DFT results

Ba2MgB6O12 in R-3 / r2SCAN / density: 3.84 g/cm³ / energy above competing phases: -1 meV/atom / cohesive energy: 6.53 eV/atom
orthorhombic OsCr3Ta4 in Pmmm, without spin polarization / r2SCAN / density: 14.81 g/cm³ / cohesive energy: 6.41 eV/atom / states at Fermi level: 0.593 per eV per atom
tetragonal Ti2MgO4 / r2SCAN / density: 4.01 g/cm³ / energy above competing phases: 17 meV/atom / cohesive energy: 6.31 eV/atom; vs experiment: Ti2MgO4 (spinel, Fd-3m): density = 4.05 g/cm³ (pycnometry)
hexagonal SnIrLa in P-62m / r2SCAN / density: 10.80 g/cm³ / energy above competing phases: -57 meV/atom / cohesive energy: 5.66 eV/atom / states at Fermi level: 0.70 per eV per atom